Calculated properties

r2SCAN+rVV10 predicts that Va_Sn^× in Cd2Sn2SbAs3 [C2] (Sn-rich) (remark: ends as Sb on Sn's site beside a vacancy of Sb) has a unrelaxed formation energy of 4.16 eV. r2SCAN gives a neutral Ga vacancy in FeGaGe [Fddd] (Ga-rich) a unrelaxed formation energy of 1.62 eV and a change of net moment of 0.1 μB. r2SCAN predicts that a neutral Ba vacancy in Ba4Ru3O10 [Cmce] (site 8f at 0 0.04 0.36, Ba-rich) has a unrelaxed formation energy of 6.62 eV and a change of net moment of 2 μB. r2SCAN gives Va_Ca^× in CaMn2Ge2 [I4/mmm] (Ca-rich) a unrelaxed formation energy of 3.29 eV and a change of net moment of 0.0 μB. r2SCAN predicts that Va_Cu^× in Ni2Cu8Au [C2/m] (site 4i at 0.45 0 0.28, Cu-rich) has a unrelaxed formation energy of 1.02 eV and a change of net moment of 0.0 μB. r2SCAN predicts that Va_S^× in LaCuOS [P4/nmm] (S-rich) has a unrelaxed formation energy of 3.62 eV and a change of net moment of 0.0 μB. r2SCAN predicts that Va_Mg^× in MgZnO2 [Pmc21] (Mg-rich) has a unrelaxed formation energy of 9.53 eV and a change of net moment of 2 μB. r2SCAN gives Va_V^× in apatite-type Sr5V3O12F (V-rich) a unrelaxed formation energy of 17.06 eV and a change of net moment of 1 μB. r2SCAN gives Va_Al^× in ZnAl2GeN4 [I-42m] (Al-rich) a unrelaxed formation energy of 10.20 eV and a change of net moment of 3 μB. r2SCAN gives Va_Y^× in Y2AlGe3 [Pnma] (site 4c at 0.17 0.25 0.41, Y-rich) a unrelaxed formation energy of 3.14 eV. r2SCAN predicts that Va_V^× in Nb4VS8 [P63/mmc] (V-rich) has a unrelaxed formation energy of 3.40 eV and a change of net moment of -2.3 μB. r2SCAN gives a neutral Pd vacancy in YPd2Ga [Pnma] (Pd-rich) a unrelaxed formation energy of 2.06 eV and a change of net moment of 0.0 μB. r2SCAN predicts that a neutral Sb vacancy in NdPdSb [P63/mmc] (Sb-rich) (remark: Another defect let the crystal relax to a form that is 7 meV per atom lower, so the crystal may be unstable, though in a metal so small a gain may come from the sampling of k-points) has a unrelaxed formation energy of 3.88 eV and a change of net moment without 4f moments of 0.0 μB. r2SCAN+rVV10 gives Va_Bi^× in Ba2BiFeSe5 [Pnma] (Bi-rich) a unrelaxed formation energy of 3.64 eV and a change of net moment of 1 μB. r2SCAN gives Va_O^× in Pt2Sc2O7 [Fd-3m] (site 48f at 0.35 0.12 0.12, O-rich) a unrelaxed formation energy of 3.64 eV and a change of net moment of 0.0 μB. r2SCAN predicts that a neutral B vacancy in Mn3B4 [Immm] (site 4i at 0 0 0.43, B-rich) has a unrelaxed formation energy of 1.39 eV and a change of net moment of -0.4 μB.